Computed values

crystal & space group & system & method & electron affinity [eV] \\
\hline
CoP$_2$ (cobalt diphosphide) & P2$_1$/c, No. 14 & (100) surface plane, P termination above Co, from the bulk band edges & HSE06 & 4.61 \\
cristobalite-type germanium(IV) oxide(101) surface & P4$_1$2$_1$2, No. 92 & O termination above O and Ge, from the bulk band edges & HSE06 & 4.20 \\
BaO$_{12}$Sr$_3$Zr$_4$(010) surface & Pm, No. 6 & O termination above O and 2 Zr, from the bulk band edges & HSE06 & 1.32 \\
Cl$_3$La$_2$N(110) surface & Ibam, No. 72 & half a layer of Cl termination above Cl, from the bulk band edges & HSE06 & 2.21 \\
Bi$_6$SnTe$_{10}$(0001) surface & R$\bar{3}$m, No. 166 & Te termination above Bi, Te, Bi, Te, Te, Bi, Te and Sn, from the bulk band edges & HSE06 & 4.40 \\
BaSeO$_4$ (barium selenate) & Pnma, No. 62 & (001) surface plane, O termination above O and Ba, from the bulk band edges & r²SCAN & 2.74 \\
Zn3(AsO4)2 & P21/c & (011) surface, ending in O (out of AsO) over Zn, O, As (out of AsO) and O, from the bulk band edges & r²SCAN & 5.05 \\
ordered Hf$_{0.5}$Ti$_{0.5}$O$_2$(101) surface & I$\bar{4}$m2, No. 119 & O termination above Ti, from the bulk band edges & r²SCAN & 5.36 \\